Computed values

When the reaction Rh(CH2CHCHCH2)(Cp)* → Rh(CH2CHCCH2)(Cp)* + H* on Rh(111) precovered with 1.9 (Cp) per nm² (simulation cell of 1.57 nm² in the surface plane) is calculated with RPBE//rev-vdW-DF2 (remark: DFT didn't follow the whole path; it binds differently on the clean surface), the ΔETS relative to the clean surface (gas-phase reference for both) is 2.31 eV.
We ran RPBE//rev-vdW-DF2 on the elementary step SiHCl3* → SiHCl2* + Cl* on the Si termination of Mo3Si(110) at 5.9 nm⁻² I precoverage (simulation cell of 1.35 nm² in the surface plane) (remark: the layer rearranges into a higher form than its reference, and a lower one may exist; only an estimate, as no saddle converged; it binds differently on the clean surface; the clean surface's value is doubtful) and found that its ΔETS relative to the clean surface (gas-phase reference for both) is 3.16 eV.
When WOF4(ads) → WOF3(ads) + F(ads) on tetragonal WSi2(112) (Si termination, Si precoverage 14.5 nm⁻²) (simulation cell of 1.24 nm² in the surface plane) is calculated with rev-vdW-DF2 (remark: this method missed its lab check on clean surfaces' barriers; the search may have missed a lower arrangement of the layer; the clean surface's value is doubtful; it binds differently on the clean surface), the ΔETS relative to the clean surface (gas-phase reference for both) is 0.20 eV.
When the reaction Ru(C2H5)Cp(CO)2* + H* → Ru(C2H5)(CO)2* + CpH* on Ru(10-15) precovered with 11.8 H per nm² (simulation cell of 1.69 nm² in the surface plane) is calculated with optB88-vdW//rev-vdW-DF2 (remark: the same calculation in rev-vdW-DF2 missed its lab check on clean surfaces' barriers; only an estimate, as no saddle converged; it binds differently on the clean surface; the clean surface's cell may differ in width; the clean surface's value is doubtful), the ΔETS relative to the clean surface (gas-phase reference for both) is 2.78 eV.